Within mBEEF, LiSrTeF in P4/nmm, #129 (remark: doubtful) is found to have a m<sub>h</sub>* (harmonic average over directions) of 0.724 m_e.

Fr<sub>2</sub>AsOF<sub>5</sub> in I4mm, #107 was studied in r²SCAN (remark: doubtful), where its m<sub>h</sub>* (harmonic average over directions) equals 2.831 m_e.

Within rVV10, perfluoronaphthalene (C<sub>10</sub>F<sub>8</sub>) (at p = 1 GPa) (remark: doubtful) is found to have a m<sub>h</sub>* (harmonic average over directions) of 6.125 m_e.

Within r²SCAN, Ag<sub>2</sub>PbGeO<sub>4</sub> in I222, #23 is found to have a m<sub>h</sub>* (harmonic average over directions) of 0.920 m_e.

Within AK13, ordered In<sub>0.6</sub>Sc<sub>0.4</sub>N in C2/m, #12 is found to have a m<sub>h</sub>* (harmonic average over directions) of 0.524 m_e.

CuLu<sub>3</sub>SiSe<sub>7</sub> in P6<sub>3</sub>, #173 (using the La<sub>3</sub>CuSiSe<sub>7</sub> cell parameters) was studied in N12, where its m<sub>h</sub>* (harmonic average over directions) equals 0.931 m_e.

Within r2SCAN+rVV10, PdRaCl<sub>6</sub> in R-3m, #166 is found to have a m<sub>h</sub>* (harmonic average over directions) of 1.462 m_e.

orpiment (As2S3) in P21/c (+1% biaxial strain in the (010) plane) was studied in r2SCAN+D3(BJ), where its m<sub>h</sub>* (harmonic average over directions) equals 1.172 m_e, its strain energy per atom equals 1.099 meV atom⁻¹ and its average in-plane stress (σ<sub>xx</sub> + σ<sub>yy</sub>)/2 (tensile > 0) equals 0.817 GPa.

Within AM05, Mo<sub>4</sub>ZrHfO<sub>16</sub> in C2, #5 (remark: doubtful) is found to have a m<sub>h</sub>* (harmonic average over directions) of 2.143 m_e.

Within vdW-DF3-opt2, Mg5ZnSSe5 in R3 is found to have a m<sub>h</sub>* (harmonic average over directions) of 0.571 m_e.

Pb3Cd2S4Se in R3m was studied in r²SCAN, where its m<sub>h</sub>* (harmonic average over directions) equals 0.324 m_e.

Within LDA, dry ice (CO<sub>2</sub>) (at p = 4 GPa) (remark: doubtful) is found to have a m<sub>h</sub>* (harmonic average over directions) of 2.875 m_e.

Within GGA-PBEsol, SnGa4S7 in Pc (+2% biaxial strain in the (001) plane, other dimensions held) is found to have a m<sub>h</sub>* (harmonic average over directions) of 1.518 m_e, a strain energy per atom of 4.234 meV atom⁻¹ and an average in-plane stress (σ<sub>xx</sub> + σ<sub>yy</sub>)/2 (tensile > 0) of 1.520 GPa.

Mg4ZnS5 in R3m (+1.5% uniaxial strain along [11-20], other dimensions held) was studied in LDA, where its m<sub>h</sub>* (harmonic average over directions) equals 0.653 m_e.

Sn<sub>2</sub>LaCsO<sub>6</sub> in P4/mmm, #123 (-0.5% uniaxial deformation along [001]) was studied in GGA-PBEsol (remark: doubtful), where its m<sub>h</sub>* (harmonic average over directions) equals 2.030 m_e.

Within LDA, Zn<sub>2</sub>Be<sub>2</sub>STe<sub>3</sub> in Pmm2, #25 (at p = 2 GPa) is found to have a m<sub>h</sub>* (harmonic average over directions) of 0.281 m_e.